DFT results

We ran PBE on NpOsPt [Cm] and found that its formation enthalpy is -0.3 eV atom⁻¹.

When TiV$_2$B$_2$C [Cmmm] is calculated with r2SCAN, the formation enthalpy is -0.9 eV atom⁻¹.

When CoNiGe$_2$ [P2$_1$/m] is calculated with r2SCAN, the formation enthalpy is -0.2 eV atom⁻¹.

When NiFe$_2$TiO$_6$ [Pc] is calculated with r²SCAN+U, the formation enthalpy is -2.1 eV atom⁻¹.